DFT results

ωB97M-V//ωB97X-D3(BJ) gives the gas-phase dissociation GeCl3(acac)⁺ (rearranged) → GeCl3 + acac⁺ (rearranged) (acac: acetylacetonato) (remark: not checked against measurements) a dissociation energy at 0 K of 2.34 eV.

ωB97M-V//ωB97X-D3(BJ) gives the gas-phase dissociation NHtBu⁻ → (CH3)2CNH + CH3⁻ (parent molecule: tert-butylaminyl radical) (remark: not checked against measurements) a dissociation energy at 0 K of 1.27 eV.

ωB97M-V//ωB97X-D3(BJ) predicts that loss of F⁺ from gas-phase RhF2⁺ leaving neutral RhF (remark: not checked against measurements) has a dissociation energy at 0 K of 10.96 eV.

ωB97M-V//ωB97X-D3(BJ) gives the gas-phase dissociation Zr(NEtMe)3⁻ → Zr(NEtMe)2 + NEtMe⁻ (remark: not checked against measurements; a ground state's spin is unsure; spin-contaminated; more diffuse functions might bind the anion more) a dissociation energy at 0 K of 3.33 eV.